Calculated properties

With r2SCAN+SOC, we obtain for Hf2GaC (R-3m, no. 166) a density of states within about 0.4 eV of the Fermi level of 0.282 states/eV per atom.

With rVV10, we obtain for HfSn3S4Se4 (Cm) a volume of 25.4 Å³/atom.